Computed values

r2SCAN meta-GGA predicts that Pt2RhAl in #69 has a field gradient Vzz (Rh) of -3.33 ×10²¹ V/m², a field gradient's asymmetry (Rh) of 0.19, a field gradient Vzz (Al) of -1.82 ×10²¹ V/m², a field gradient's asymmetry (Al) of 0.10, a quadrupole coupling size (Al) of 6.46 MHz and a highest NQR line (Al) of 1.93 MHz.
r2SCAN meta-GGA gives La4IrGa12 in #229 a field gradient Vzz (La) of 6.27 ×10²¹ V/m², a field gradient's asymmetry (La) of 0.00, a quadrupole coupling size (La) of 31.2 MHz, a highest NQR line (La) of 6.69 MHz and a field gradient Vzz (Ir) of 0.00 ×10²¹ V/m².